Computed values

1. 4H-silicon carbide, C_i-S_C pair, minimum-energy configuration at every charge state: HSE06 (remark: not checked against measurements) relaxation volume (charge state +1, electron reservoir at the VBM) 20.8 Å³, V_rel (q = +1, E_F = CBM) 21.2 Å³, slope of defect formation energy vs. (001) biaxial tensile strain, charge state +1, Fermi level at VBM -741 meV/%, strain derivative of the defect formation energy for uniaxial stress along [100] (tensile strain positive), charge state +1, E_F at the VBM, minimum over defect orientations -395 meV/%, upper limit over orientations of the formation energy vs. tensile strain slope, uniaxial stress along [100], charge +1, Fermi energy at the valence band edge -134 meV/%